DFT results

At the GGA-PBE level, LaRh2B2C in I4/mmm (on the lattice of LaNi2B2C) shows a resistivity times mean free path, ρλ (along c) of 14.37 10⁻¹⁶ Ω m².